Calculated properties

Within DFT-HSE06, a substitutional yttrium impurity at the hafnium site in monoclinic HfO$_2$ (charge +1, spin 1, about C1 symmetry, nucleus: O with 3 Hf at 2.04 to 2.16 Å, 2.7 Å from the atom with the most spin) (remark: a lower, rearranged state exists) is found to have a smallest-magnitude principal value of the ¹⁷O hyperfine tensor of 0.04 MHz, an intermediate-magnitude principal value of the ¹⁷O hyperfine tensor of -0.29 MHz, a ¹⁷O A-tensor eigenvalue of largest magnitude of -19.1 MHz and a core-polarization contribution to the ¹⁷O isotropic hyperfine coupling constant of 5.37 MHz.

Within DFT-HSE06, Zr on Si's site next to interstitial H in alpha-quartz SiO2 (space group P3221) (charge 0, spin 1/2, about C1 symmetry, nucleus: O with 2 Si at 1.61 to 1.62 Å, 3.36 Å from the atom with the most spin) (remark: this charge is never the stable one) is found to have a smallest-magnitude principal value of the ¹⁷O hyperfine tensor of -14.9 MHz, an intermediate-magnitude principal value of the ¹⁷O hyperfine tensor of -14.9 MHz, a ¹⁷O A-tensor eigenvalue of largest magnitude of -18.8 MHz and a core-polarization contribution to the ¹⁷O isotropic hyperfine coupling constant of 0.55 MHz.

Within DFT-HSE06, interstitial nitrogen in monoclinic ZrO$_2$ (charge 0, spin 1/2, about C1 symmetry, nucleus: O with 3 Zr at 2.05 to 2.17 Å, 2.52 Å from the atom with the most spin) (remark: this charge is never the stable one) is found to have a smallest-magnitude principal value of the ¹⁷O hyperfine tensor of -5.85 MHz, an intermediate-magnitude principal value of the ¹⁷O hyperfine tensor of -6.06 MHz, a ¹⁷O A-tensor eigenvalue of largest magnitude of -30.4 MHz and a core-polarization contribution to the ¹⁷O isotropic hyperfine coupling constant of 6.65 MHz.

Interstitial oxygen next to interstitial oxygen in alpha-Al$_2$O$_3$ (charge +2, spin 1, about C1 symmetry, nucleus: O with 1 O at 1.38 Å and 2 Al at 1.84 to 1.85 Å, part of the defect, 2.07 Å from the atom with the most spin) was studied in DFT-HSE06, where its smallest-magnitude principal value of the ¹⁷O hyperfine tensor equals -17.1 MHz, its intermediate-magnitude principal value of the ¹⁷O hyperfine tensor equals -18.1 MHz, its ¹⁷O A-tensor eigenvalue of largest magnitude equals -74.7 MHz and its core-polarization contribution to the ¹⁷O isotropic hyperfine coupling constant equals 16.5 MHz.

Within DFT-HSE06, a substitutional aluminum impurity at the zinc site next to a zinc vacancy in ZnO (charge 0, spin 1/2, about C1 symmetry, nucleus: O with 3 Zn at 2.00 to 2.01 Å, with the most spin) is found to have a smallest-magnitude principal value of the ¹⁷O hyperfine tensor of 71.4 MHz, an intermediate-magnitude principal value of the ¹⁷O hyperfine tensor of 71.5 MHz, a ¹⁷O A-tensor eigenvalue of largest magnitude of -308 MHz and a core-polarization contribution to the ¹⁷O isotropic hyperfine coupling constant of 109 MHz.

Within DFT-HSE06, Cr on Ga's site in beta-Ga2O3 (space group C2/m) (charge +2, spin 1/2, on the Ga site with 4 O at a mean 1.84 Å, about Cs symmetry, nucleus: O with 1 Cr at 1.71 Å and 2 Ga at 1.92 to 2.13 Å, 1.71 Å from the atom with the most spin, mean of 2 alike) is found to have a smallest-magnitude principal value of the ¹⁷O hyperfine tensor of 10.0 MHz, an intermediate-magnitude principal value of the ¹⁷O hyperfine tensor of -15.2 MHz, a ¹⁷O A-tensor eigenvalue of largest magnitude of 19.4 MHz and a core-polarization contribution to the ¹⁷O isotropic hyperfine coupling constant of -1.77 MHz.

Ag on Ga's site in InGaZnO4 (space group P2/m) (Ga and Zn ordered in rows, charge -1, spin 1/2, about Cs symmetry, nucleus: O with 1 Ga at 1.90 Å, 2 Zn at 2.02 Å and 1 Ag at 2.15 Å, 2.15 Å from the atom with the most spin) was studied in DFT-HSE06, where its smallest-magnitude principal value of the ¹⁷O hyperfine tensor equals -26.8 MHz, its intermediate-magnitude principal value of the ¹⁷O hyperfine tensor equals -26.8 MHz, its ¹⁷O A-tensor eigenvalue of largest magnitude equals -113 MHz and its core-polarization contribution to the ¹⁷O isotropic hyperfine coupling constant equals 24.3 MHz.

A substitutional copper impurity at the hafnium site in ordered Hf$_{0.5}$Zr$_{0.5}$O$_2$ (space group Pc) (polar orthorhombic phase, Hf and Zr in alternate (001) planes, charge -1, spin 1, about C1 symmetry, nucleus: O with 1 Cu at 2.07 Å, 2 Zr at 2.14 to 2.28 Å and 1 Hf at 2.25 Å, 2.07 Å from the atom with the most spin) was studied in DFT-HSE06, where its smallest-magnitude principal value of the ¹⁷O hyperfine tensor equals -12.2 MHz, its intermediate-magnitude principal value of the ¹⁷O hyperfine tensor equals -12.5 MHz, its ¹⁷O A-tensor eigenvalue of largest magnitude equals -44.3 MHz and its core-polarization contribution to the ¹⁷O isotropic hyperfine coupling constant equals 8.66 MHz.

Within DFT-HSE06, a substitutional fluorine impurity at the oxygen site next to a substitutional magnesium impurity at the indium site in bixbyite In$_2$O$_3$ (charge +1, spin 1/2, on the In site with 6 O at a mean 2.18 Å, about C1 symmetry, nucleus: O with 2 In at 2.19 to 2.29 Å and 1 Mg at 2.22 Å, with the most spin) is found to have a smallest-magnitude principal value of the ¹⁷O hyperfine tensor of 75.4 MHz, an intermediate-magnitude principal value of the ¹⁷O hyperfine tensor of 77.1 MHz, a ¹⁷O A-tensor eigenvalue of largest magnitude of -283 MHz and a core-polarization contribution to the ¹⁷O isotropic hyperfine coupling constant of 103 MHz.

A substitutional nitrogen impurity at the oxygen site in rutile GeO$_2$ (space group P4$_2$/mnm) (charge 0, spin 1/2, about C2v symmetry, nucleus: O with 3 Ge at 1.86 to 1.91 Å, 2.89 Å from the atom with the most spin, mean of 2 alike) was studied in DFT-HSE06, where its smallest-magnitude principal value of the ¹⁷O hyperfine tensor equals 2.15 MHz, its intermediate-magnitude principal value of the ¹⁷O hyperfine tensor equals 2.59 MHz, its ¹⁷O A-tensor eigenvalue of largest magnitude equals 3.13 MHz and its core-polarization contribution to the ¹⁷O isotropic hyperfine coupling constant equals -0.42 MHz.

A substitutional magnesium impurity at the titanium site in tetragonal SrTiO$_3$ (charge -1, spin 1/2, about C1 symmetry, nucleus: O with 1 Ti at 1.82 Å, 1 Mg at 2.03 Å and 3 Sr at 2.61 to 2.83 Å, 2.94 Å from the atom with the most spin) was studied in DFT-HSE06 (remark: this charge is never the stable one; some of the distortion may be the host's own), where its smallest-magnitude principal value of the ¹⁷O hyperfine tensor equals -0.26 MHz, its intermediate-magnitude principal value of the ¹⁷O hyperfine tensor equals -0.35 MHz, its ¹⁷O A-tensor eigenvalue of largest magnitude equals -13.2 MHz and its core-polarization contribution to the ¹⁷O isotropic hyperfine coupling constant equals 3.60 MHz.